Computed values

| formula | space group | system | method | remark | result |
|---|---|---|---|---|---|
| bare θ-TaN(0001), ending in Ta | - | reacted MoCl5 (split into Cl2Mo (on Ta) and 3 × Cl (on Ta)), adsorbed at a surface density of 1.12 × 10¹⁴ per cm² | r²SCAN on r²SCAN+rVV10 geometries | the surface is metastable, as it has a lower form; other products may be lower | WF after adsorption 4.93 eV |
| amorphous indium gallium zinc oxide with an atomic ratio of In:Ga:Zn = 5:1:3 | - | O atom (bonded to 1 In, 1 Ga and 1 Zn; 2.99 Å from the defect) at interstitial H (charge -1; as a hydroxyl; nearest metals Zn at 2.6 Å, In at 2.6 Å, Ga at 2.6 Å, Zn at 2.6 Å and Ga at 2.7 Å) | DFT-r2SCAN | not checked against measurements; a learned potential made the glass; it may ionize in a larger cell; metals trap two of the electrons, and in HSE06 such forms are almost never as stable as charge +1; includes a lasting rearrangement of the glass; without the cell's charged background, about 0.2 eV higher per unit of positive charge; with the core hole its sign may differ | initial-state O 1s core-level binding energy shift relative to the O average in the defect-free film 0.22 eV; ΔE$_B$(O 1s, initial state) with respect to the same site in the defect-free cell -0.11 eV |
| pristine Co(0001) | - | surface Co atom (bonded to 9 Co, and to C and O of the adsorbate; 0.1 Å above the adsorbate-free surface's top heavy atom) beside intact adsorbed acetone, adsorbed at a surface density of 1.19 × 10¹⁴ per cm² | r²SCAN ΔSCF on r²SCAN+rVV10 geometries | its calibration, in a metal, may not carry over; about the mean of a spin-split line | E$_B$(Co 2p3/2) (E$_F$ = 0, calibrated to one experimental line) 778.40 eV |
| near-interface V_Ga, fully strained (pseudomorphic) Al$_{0.25}$Ga$_{0.75}$N on GaN(0001) | - | 3.5 Å into Al$_{0.25}$Ga$_{0.75}$N from interface 2, the N-polarity (000$\bar{1}$) surface of GaN adjoining Al$_{0.25}$Ga$_{0.75}$N, 4 N first neighbours | DFT-HSE06 | one site in one model; the defect moves or rebonds away from this site; includes a wider rearrangement of the stack; this method missed its lab check; includes rebonding | configuration coordinate displacement ΔQ for the +3/0 transition 11.4 amu^½ Å |
| interstitial H in amorphous Sn-Zn oxide (Sn:Zn = 1:1) | - | mean over samples | HISS | a learned potential made the glass; not checked against measurements | conduction band minimum minus the (+1/-1) transition level from the lowest formation energy over sites in each charge state (only the hydride included for -1) -0.70 eV |
| a-In-Zn-O (cation ratio In:Zn = 5:1) | - | O atom (bonded to 4 In; 2.79 Å from the defect) at an O vacancy holding one H (charge +1; as H on metal; the missing O was bonded to 2 In and 1 Zn; nearest metals Zn at 1.9 Å, In at 2.2 Å, In at 2.5 Å, Zn at 3.2 Å and In at 3.2 Å) | DFT-r2SCAN | such values missed their lab check; a learned potential made the glass; the sign means little, as η is near 1 | ¹⁷O quadrupolar coupling constant C_Q 3.64 MHz; η$_Q$ 0.90 |
| baddeleyite (ZrO$_2$) | - | vanadium substitutional on zirconium, lowest-energy structure taken separately for each charge | DFT-HSE06 | not checked against measurements | E(0/−1) - E$_{VBM}$ 2.49 eV; dε(0/-1)/dP, referenced to the VBM 3 meV/GPa; d(E$_C$ − E$_T$)/dp, 0/-1 level -6 meV/GPa |
| alpha-quartz SiO2 | P3221 | Ge on Si's site next to interstitial Li, charge 0, spin 1/2, about C1 symmetry, nucleus: O with 1 Si at 1.61 Å, 1 Li at 1.83 Å and 1 Ge at 2.01 Å, 2.01 Å from the atom with the most spin | r²SCAN on HSE06 geometries | this charge is never the stable one | quadrupolar coupling constant χ of oxygen-17 -3.35 MHz; spin density integrated over the atom's Voronoi cell 0.195 electrons |
| zinc-blende BN | - | Vac$_{N}$ center, total magnetic moment 0 μB for q = +1 and 1 μB for q = 0 | DFT-HSE06 | - | E(+1/0) - E$_{VBM}$ 4.66 eV; E$_{CBM}$ - E(+1/0) 1.13 eV |
| a-Ga-Zn-O (cation ratio Ga:Zn = 5:1) | - | O atom (neighbours Ga at 1.88 Å (which has 4 O), Ga at 1.88 Å (5 O), Ga at 2.05 Å (6 O)), quenched configuration 2, free of defects, after an energy-lowering rearrangement, broadening width 1 eV, measured ZnO peak used as the energy calibration standard | r²SCAN with a full core hole | such values missed their lab check; a learned potential made the glass | photon energy at which the O K-edge absorption cross section first reaches 0.25 Mb 532.55 eV; O K-edge XAS centroid (528–548 eV) 538.65 eV; O K-edge XANES peak energy (peak 1 of 2) 535.5 eV; energy of the 2nd of 2 maxima in the oxygen K-edge X-ray absorption spectrum 538.1 eV |
| amorphous indium gallium zinc oxide with an atomic ratio of In:Ga:Zn = 2:1:2 | - | O atom (neighbours Zn at 1.86 Å (which has 4 O), Zn at 1.95 Å (4 O), In at 2.02 Å (5 O); 2.81 Å from the defect) at an O vacancy holding one H (charge -1; as H on metal; the missing O was bonded to 1 Ga and 3 Zn; nearest metals Zn at 1.7 Å, Ga at 2.1 Å, Zn at 2.5 Å, Zn at 2.8 Å and In at 2.8 Å) | LAK ΔSCF on r²SCAN geometries | not checked against measurements; a learned potential made the glass; it may ionize in a larger cell; metals trap two of the electrons, and in HSE06 such forms are almost never as stable as charge +1; without the cell's charged background, about 0.2 eV higher per unit of positive charge | core-electron binding energy shift ΔCEBE of O 1s from the O mean in the defect-free film -0.22 eV |
| 5-cation-layer CeO$_2$(111) slab (fluorite, Fm-3m) in vacuum | - | surface loading of 3 NH$_3$ for every 51 Å² of each face | one-shot HSE06 on r²SCAN+rVV10 orbitals and geometries | not checked against measurements | surface energy (mean of both faces, relative to the crystal and free NH3 at 0 K) 0.4 J/m^2; film energy relative to the bulk cubic (fluorite, Fm-3m) phase and free NH$_3$ molecules at 0 K 141.7 meV per cation; E$_{ads}$ per NH$_3$ on the clean slab (negative if exothermic) -0.380 eV |
| bare Ru(0001) surface | - | band of the in-plane vibration of H bonded to three Ru (the higher in wavenumber of 2 such; one mode per cell) at the reacting site before the step OMe* + H* → MeOH (earlier: MeOH dissociates at a bond to H), slab model with a cell area of 1.0 nm² | r²SCAN+rVV10 | not checked against measurements | IR intensity per cell from the dynamic dipole normal to the surface 0.2 km/mol |
| a-In-Zn-O (cation ratio In:Zn = 1:2) | - | Zn atom (with a share of the trapped electrons; neighbours O at 1.99, 2.03 and 2.13 Å; nearest metal Zn at 2.67 Å; 1.44 Å from the defect) at an O vacancy (charge 0; the missing O was bonded to 4 Zn; nearest metals Zn at 1.4 Å, Zn at 1.6 Å, Zn at 1.7 Å, Zn at 2.3 Å and Zn at 3.1 Å) | LAK on r²SCAN geometries | such values missed their lab check; a learned potential made the glass; the sign means little, as η is near 1 | ⁶⁷Zn C_Q 10.9 MHz; η$_Q$ 0.91 |
| substitutional N on an O site with added H near the amorphous HfO$_2$/amorphous InGa$_3$Zn$_2$O$_8$ interface | - | 0.6 Å from interface 1 on the amorphous InGa$_3$Zn$_2$O$_8$ side | TASK | one site in one model; shallow levels aren't counted; the passivant doesn't stay bonded at the defect; includes a wider rearrangement of the stack; a more oxidized form may be more stable | stable charge state at the VBM of amorphous InGa$_3$Zn$_2$O$_8$ 6 e; q(E$_F$ = E$_{CBM}$), a-InGa$_3$Zn$_2$O$_8$ 0.00 e |
| amorphous indium gallium zinc oxide with an atomic ratio of In:Ga:Zn = 1:1:4 | - | Zn atom (bonded to 4 O; 3.98 Å from the defect) at an O vacancy (charge 0; the missing O was bonded to 4 Zn; nearest metals Zn at 1.6 Å, Zn at 1.9 Å, Zn at 1.9 Å, Zn at 3.0 Å and In at 3.6 Å) | HSE06 on r²SCAN geometries | such values missed their lab check; a learned potential made the glass | ⁶⁷Zn C_Q 22.4 MHz |
| α-In$_2$Se$_3$-type monolayer Ga$_2$Se$_2$Te (Se-Ga-Se-Ga-Te, bottom to top) | - | polar starting point (bottom metal in tetrahedra, top metal in octahedra), relaxed | DFT-PBEsol | not checked against measurements; rough, as the gap is nearly or fully closed | thickness t between the top and bottom planes of atoms 6.42 Å; central-anion displacement above the metal mid-height 0.407 Å; vertical electric polarisation P_2D (upwards taken as positive) -5.91 pC/m; voltage of the top-side vacuum with respect to the bottom-side vacuum -0.667 V |
| wurtzite GaN | P63mc | Be on Ga's site next to Zn on Ga's site, charge -1, spin 1/2, about C1 symmetry | DD-PBE0 on HSE06 geometries | - | total beryllium spin population 0.00 electrons; total gallium spin population 0.00 electrons; total nitrogen spin population 0.97 electrons; total zinc spin population 0.04 electrons |
| initially unpassivated molybdenum (100) surface with bromine adsorbed to an areal density of 5.1 atoms/nm² | - | reaction Br(g) → Br(surface), in-plane supercell area: 0.79 nm2 | RPBE//r²SCAN+rVV10 | r2SCAN+rVV10 missed its lab check; r2SCAN+rVV10's magnetism here may be an artefact | coverage-averaged reaction energy, 0 → this coverage -3.63 eV |
| initially clean Al(100) with 0.8 F atoms added per nm² | - | recoil ejection of F from the surface, fluorine at the very top of the slab, attached through 2 F–Al bonds, recoiling perpendicularly outward, 0 K, 1.27 nm² cell | r²SCAN molecular dynamics | not checked against measurements | estimated kinetic energy remaining in the outward motion of F once free of the surface, given a recoil of 7.637 eV 2.10 eV |
| monoclinic HfO2 | P21/c | Mo on Hf's site, with the pure elements as reservoirs | DFT-HSE06 | a hybrid suits this metal reservoir poorly; not checked against measurements | defect formation energy of the -4 charge state for E$_F$ at the valence band edge 26.79 eV |
| 4H-SiC | - | B$_{C}$-Si$_{C}$ pair, 4H polytype, charge 0, spin 1/2, on the quasi-cubic site of C and the quasi-cubic site of C, about C1 symmetry, nucleus: Si with 3 C at 1.88 to 1.89 Å and 1 B at 1.98 Å, 1.98 Å from the atom with the most spin | DFT-HSE06 | - | spin density integrated over the atom's Voronoi cell 0.086 electrons; s-orbital spin population in the atom's PAW sphere 0.009 electrons; spin-up minus spin-down p occupation in the atom's PAW sphere 0.043 electrons; d-orbital spin population in the atom's PAW sphere 0.010 electrons |
| amorphous indium gallium zinc oxide with an atomic ratio of In:Ga:Zn = 4:1:1 | - | O atom (bonded to 2 In and 1 Ga; to 1 In and 2 Ga without the defect; 3.31 Å from the defect) at interstitial H (charge -1; as a hydroxyl; nearest metals Ga at 2.5 Å, Ga at 2.5 Å, In at 2.6 Å, In at 2.7 Å and In at 2.8 Å) | HSE06 on r²SCAN geometries | such values missed their lab check; a learned potential made the glass; the structure isn't a minimum in HSE06; metals trap two of the electrons, and in HSE06 such forms are almost never as stable as charge +1 | ¹⁷O quadrupolar coupling constant C_Q 4.23 MHz |
| RuF5 + SiH3N(CH3)2 → Ru(N(CH3)2)F4 + SiH3F (ligand exchange, gas phase) | - | - | transition-state theory with Eckart tunneling on r²SCAN-D4//ωB97X-D3(BJ) | not checked against measurements; in ωB97M-V at 300 °C it's limited by collisions, so only an upper bound; needs a change of spin, so may be far slower; overstated, as the saddle lies below the reactants | log₁₀(k$_∞$/cm³ molecule⁻¹ s⁻¹) at 100 °C for the quartet pathway -9.5; log₁₀(k$_∞$/cm³ molecule⁻¹ s⁻¹) at 200 °C for the quartet pathway -9.5; log₁₀(k$_∞$/cm³ molecule⁻¹ s⁻¹) at 300 °C for the quartet pathway -9.4; log₁₀(k$_∞$/cm³ molecule⁻¹ s⁻¹) at 400 °C for the quartet pathway -9.4 |
| the reaction TaCl* → Ta* + Cl* on Al-terminated Al3Ta(110) precovered with 17.2 Al per nm² | - | 1.4 nm² cell | rev-vdW-DF2 | a lower path, on which other bonds change too, may exist | Ta–Cl distance in the transition state, breaking bond 3.52 Å; ν$_{imag}$ of the transition state (magnitude, slab frozen) 5 cm^-1; q$_{ads}$(TS), net Bader charge -1.92 e; zero-point energy contribution to the forward activation barrier -0.01 eV |
| HCl-assisted oxidation by H$_2$O$_2$ in water of the Si-Ge bond in a Si(GeH$_3$)$_2$(OH)-GeH$_3$ cluster representing SiGe | - | 1 mol dm⁻³ preassociated etchant, 3 further water molecules treated explicitly, oxidation in more than one elementary step | LC-ωPBE-D3(BJ)/SMD//B3LYP-D4 | this method missed its lab check; in ωB97M-V/SMD it lies below a neighboring minimum, so is no barrier from that side | free energy of TS1 (Si–O formation with H transfer) relative to the isolated reactants at 25 °C 49.6 kJ/mol |
| first transition state in the aqueous cleavage of the Si-P bond of SiH2(OH)-PH2 (a cluster model of phosphorus-doped silicon) by NH2O⁻ | - | 3 further explicit waters, etchant at 1 mol/L, associative path; at this point: Si-O forms | B3LYP-D4/C-PCM | - | length of the Si–P bond to the leaving group 2.269 Å; magnitude of the unstable-mode frequency 72 cm^-1; Si-O distance (forming bond) 2.495 Å; angle of the bond being formed to the leaving-group bond 77 ° |
| Y substituting for Hf paired with an O vacancy at the 180° domain wall on (110) in polar orthorhombic (Pca2₁) Hf$_{0.5}$Zr$_{0.5}$O$_2$ | - | tetragonal pattern reversed, polar layers in register, cations ordered in planes alternating along c, charge +1, defect at (0, 0, 0) and (0.25, -0.25, 0.25) of the non-polar parent cell, 3-fold O site, one defect per 74 Å² of wall, wall moving with O crossing the cation plane | LDA on r²SCAN+rVV10 geometries | not checked against measurements; depends on the cell's width; a lower path may be missing; an upper bound; uncorrected for its images' field, which can attract the wall | energy barrier for the domain wall to step through the defect in the easier direction 0.265 eV; activation energy of the single wall step that crosses the defect, taken in the harder direction 1.055 eV; overall activation energy for the domain wall to cross the defect, easier direction 1.170 eV; overall migration barrier of the domain wall past the defect in the harder direction 1.171 eV |
| the reaction Ni(CH2CHCH2)2* → Ni(CH2CHCH2)(CH2CCH2)* + H* on Si-terminated NiSi2(111) precovered with 2.6 N(CH3)2 per nm² | - | 1.15 nm² cell | RPBE//rev-vdW-DF2 | the barrier may be too low, as DFT didn't follow the whole path; the reactant is unbound in this method, so this means little | activation barrier relative to the adsorbed reactant 1.48 eV |
| aqueous-phase scission of the indium–arsenic bond in In(OH)$_2$(H$_2$O)-AsH$_2$ (a molecular model for InAs) by the OH⁻ ion | - | hydrolytic pathway, 1 M etchant, 4 added explicit waters | ωB97M-V/C-PCM//B3LYP-D4 | this method missed its lab check; the change with temperature is unreliable; the metal has fewer neighbors than in many solids, so may react far more easily than its film; the metal may hold too few waters; ωB97M-V's barriers on metals are below measured ones | decadic logarithm of the Eyring–Polanyi rate per bond in s⁻¹ at 80 °C with etchant at 1 mol dm⁻³ -3.3 |
| clean Si(001)-(2×1) | - | reaction SiH3Cl(g) → SiH2Cl* + H* (dissociative adsorption) at neighbouring atoms of two dimers in one row (bare Ge and bare Ge), 2.36 nm² simulation cell | r²SCAN+rVV10 | this method missed its lab check on barriers; a state with two lone dangling bonds may have a lower, spin-polarized form | forward reaction barrier from the adsorbed state 0.54 eV; overall barrier height, largest energy difference between any state and a later, higher one 0.54 eV |
| bare Cu(110) surface | - | band of the rock of CH3 bonded to Si (mixed with the antisymmetric Si-C stretch of CH3 bonded to Si; the lower in wavenumber of 2 such; 4 modes per cell) at the reacting site after the step SiMe3(NMe2) → SiMe3* + NMe2*, slab model with a cell area of 1.1 nm² | DFT-PBEsol | such values missed their lab check in r2SCAN+rVV10; the product may have lower forms | intensity-weighted band center in the harmonic approximation 677 cm^-1 |